Simulation summary

Within r²SCAN, Ca2Pt4Ga3Sb [P-4m2] is found to have a hyperbolic spectral bandwidth Δ(ħω) of 0.00 eV and a mean imaginary dielectric constant ε₂ due to interband transitions at wavelengths of 800 to 2500 nm of 40.
Within r²SCAN+rVV10, PtRhTe₃ [R3̄m, no. 166] is found to have a hyperbolic spectral bandwidth Δ(ħω) of 0.00 eV and a mean imaginary dielectric constant ε₂ due to interband transitions at wavelengths of 800 to 2500 nm of 29.